Computed values

Crystal  Space group  Case  Functional  Workfunction [eV]
Sc4TaRu5  P4/mmm  (110) surface  DFT-r2SCAN  4.15